| Formula | Space group | Method | Result |
|---|---|---|---|
| Ag3CuCs4O4 | No. 42 | DFT (PBEsol) | G_Hill 9.12 GPa; Young's modulus (Voigt–Reuss–Hill average) 24.38 GPa; maximum zone-centre vibrational frequency of the computational cell 594.2 cm^-1; formation energy referenced to the I4/mmm phases of CsAgO and CsCuO 0.112 meV per atom; Poisson's ratio (Voigt–Reuss–Hill average) 0.337; speed of sound (longitudinal, polycrystalline) 2.639 km s⁻¹ |
| Cu2HgSiSSe3 | Cm | DFT (PBEsol) | G_Hill 26.15 GPa; Young's modulus (Voigt–Reuss–Hill average) 69.99 GPa; Poisson's ratio (Voigt–Reuss–Hill average) 0.339; speed of sound (longitudinal, polycrystalline) 4.182 km s⁻¹; transverse wave speed cT in a polycrystalline solid 2.066 km s⁻¹; elastic-constant Debye temperature TD 249.6 K |
| VSnO4 | Cmmm | DFT (r2SCAN) | G_Hill 117.0 GPa; Young's modulus (Voigt–Reuss–Hill average) 300.9 GPa; max. atomic spin moment ms 0.884 μ_B; Poisson's ratio (Voigt–Reuss–Hill average) 0.286; speed of sound (longitudinal, polycrystalline) 8.121 km s⁻¹; transverse wave speed cT in a polycrystalline solid 4.445 km s⁻¹ |
| Sn2Ga2Au5 | No. 2 | PET-MAD-S 1.6 (machine-learned potential) | G_Hill 20.21 GPa; Young's modulus (Voigt–Reuss–Hill average) 55.98 GPa; Poisson's ratio (Voigt–Reuss–Hill average) 0.385; speed of sound (longitudinal, polycrystalline) 2.955 km s⁻¹; transverse wave speed cT in a polycrystalline solid 1.278 km s⁻¹; elastic-constant Debye temperature TD 157.6 K |
| Ni5Fe | No. 47 | PET-OMat-S (machine-learned potential) | G_Hill 91.58 GPa; Young's modulus (Voigt–Reuss–Hill average) 235.5 GPa; Poisson's ratio (Voigt–Reuss–Hill average) 0.286; speed of sound (longitudinal, polycrystalline) 5.871 km s⁻¹; transverse wave speed cT in a polycrystalline solid 3.215 km s⁻¹; elastic-constant Debye temperature TD 481.2 K |
| Nb3Ta5Ba2O12 | No. 69 | SevenNet-l3i5 (machine-learned potential) | G_Hill 78.24 GPa; Young's modulus (Voigt–Reuss–Hill average) 203.6 GPa; maximum zone-centre vibrational frequency of the computational cell 623.1 cm^-1; formation energy referenced to the P4/mmm phases of BaNb4O6 and BaTa4O6 -19.04 meV per atom; Poisson's ratio (Voigt–Reuss–Hill average) 0.301; speed of sound (longitudinal, polycrystalline) 5.460 km s⁻¹ |
| Bi4Sn4Rb3Cs | No. 8 | PET-OMat-S+D3(BJ) (machine-learned potential) | G_Hill 9.71 GPa; Young's modulus (Voigt–Reuss–Hill average) 25.22 GPa; maximum zone-centre vibrational frequency of the computational cell 146.4 cm^-1; formation energy referenced to the P63mc phases of CsSnBi and RbSnBi 0.143 meV per atom; Poisson's ratio (Voigt–Reuss–Hill average) 0.298; speed of sound (longitudinal, polycrystalline) 2.430 km s⁻¹ |
| ordered InSb0.5P0.5 | No. 115 | DFT (r2SCAN) | G_Hill 26.48 GPa; Young's modulus (Voigt–Reuss–Hill average) 68.14 GPa; formation energy referenced to the F-43m phases of InP and InSb 55.04 meV per atom; Poisson's ratio (Voigt–Reuss–Hill average) 0.287; speed of sound (longitudinal, polycrystalline) 4.106 km s⁻¹; transverse wave speed cT in a polycrystalline solid 2.245 km s⁻¹ |